Computed values

CaNiP2O7 in P-1 by r²SCAN+U and HSE06 -> largest ω<sub>LO</sub> among the polar modes 1247 cm-1
orthorhombic barium manganese fluoride (BaMnF<sub>4</sub>) in No. 36 by r²SCAN+U -> spontaneous polarization P<sub>s</sub> 13.7 μC/cm2, ferroelectric switching barrier (upper bound) 31.4 meV atom⁻¹, upper bound on the polar well depth 31.4 meV atom⁻¹, upper limit on the intrinsic ferroelectric switching field E<sub>sw</sub> 35.9 MV/cm, total-energy difference E(nonpolar reference) − E(polar) 31.4 meV atom⁻¹
tetragonal Zn<sub>2</sub>MnBa<sub>2</sub>As<sub>2</sub>O<sub>2</sub> in No. 139 by r²SCAN -> rms atomic displacement of barium per Cartesian direction at 0 K 0.037 Å, rms atomic displacement of manganese per Cartesian direction at 0 K 0.047 Å, rms atomic displacement of zinc per Cartesian direction at 0 K 0.048 Å, rms atomic displacement of arsenic per Cartesian direction at 0 K 0.042 Å, rms atomic displacement of oxygen per Cartesian direction at 0 K 0.064 Å
rhombohedral CrAuF<sub>6</sub> in No. 148, at 600 K by r²SCAN+U -> lattice thermal conductivity along the a axis within a single 100 nm grain 2.8 W/(m K), κ<sub>L</sub> along b in a single 100 nm grain 2.8 W/(m K), single-grain lattice thermal conductivity κ<sub>l</sub> (c axis, 100 nm grain) 3.8 W/(m K)
tetragonal CdAg<sub>2</sub>O<sub>4</sub> in No. 88 by r²SCAN -> ion-clamped dielectric constant 8.78, ionic dielectric constant 4.75, n 2.96, birefringence Δn 0.509, sub-bandgap reflectance 0.245, electronic contribution to the polarizability 14.9 Å³ per formula unit
AgTeS in P1 by r²SCAN and r²SCAN+rVV10 -> static relative permittivity 48.0
monoclinic InMnCuSe<sub>3</sub> in No. 8, at 300 K by r²SCAN+rVV10 -> wavenumber below which modes carry 50% of the heat in a polycrystal with 100 nm grains 40 cm-1, wavenumber below which modes carry 90% of the heat in a polycrystal with 100 nm grains 88 cm-1
tetragonal In<sub>5</sub>AgSe<sub>4</sub>S<sub>4</sub> in No. 111, at 300 K by r²SCAN+rVV10 -> lattice thermal conductivity along the a axis within a single 100 nm grain 1.6 W/(m K), κ<sub>L</sub> along b in a single 100 nm grain 1.6 W/(m K), single-grain lattice thermal conductivity κ<sub>l</sub> (c axis, 100 nm grain) 0.52 W/(m K)
BaSr5Te6 in C2/m by r²SCAN+rVV10 -> rms atomic displacement of barium per Cartesian direction at 298 K 0.109 Å, rms atomic displacement of strontium per Cartesian direction at 298 K 0.112 Å, rms atomic displacement of tellurium per Cartesian direction at 298 K 0.108 Å
orthorhombic CuGeF<sub>5</sub> in No. 71 by HSE06 -> ion-clamped dielectric constant 2.44, n 1.56, birefringence Δn 0.066, sub-bandgap reflectance 0.048, electronic contribution to the polarizability 7.08 Å³ per formula unit
CoFeO<sub>4</sub>B warwickite by r²SCAN+U and HSE06 -> largest ω<sub>LO</sub> among the polar modes 1429 cm-1
hexagonal Re<sub>3</sub>Ba<sub>5</sub>O<sub>15</sub>Cl in No. 185, at 300 K by r²SCAN -> lattice thermal conductivity along the a axis within a single 100 nm grain 0.63 W/(m K), κ<sub>L</sub> along b in a single 100 nm grain 0.63 W/(m K), single-grain lattice thermal conductivity κ<sub>l</sub> (c axis, 100 nm grain) 0.82 W/(m K)
monoclinic Fe<sub>3</sub>B<sub>7</sub>O<sub>14</sub> in No. 9 by r²SCAN+U and HSE06 (remark: signs depend on the cell's orientation) -> piezoelectric matrix element d<sub>31</sub> (strain-charge form) -0.1 pC/N, piezoelectric matrix element d<sub>32</sub> (strain-charge form) -0.2 pC/N, piezoelectric matrix element d<sub>33</sub> (strain-charge form) -1.4 pC/N, piezoelectric matrix element d<sub>35</sub> (strain-charge form) 0.2 pC/N
inverse spinel magnesium indium oxide in No. 74 by r²SCAN -> avg. on-site spring constant k of Mg 155 N/m, avg. on-site spring constant k of In 288 N/m, avg. on-site spring constant k of O 195 N/m
downeyite (selenium(IV) oxide) by r²SCAN and r²SCAN+rVV10 -> ion-clamped dielectric constant 3.92, ionic dielectric constant 5.97, n 1.98, birefringence Δn 0.226, sub-bandgap reflectance 0.108, electronic contribution to the polarizability 5.12 Å³ per formula unit; vs lab value: refractive index 1.76 (at 589 nm), size of the birefringence 0.03 (at 589 nm)
zirconium tin carbide MAX phase by r²SCAN -> a-axis plasma energy 5.5 eV, c-axis plasma frequency 3.6 eV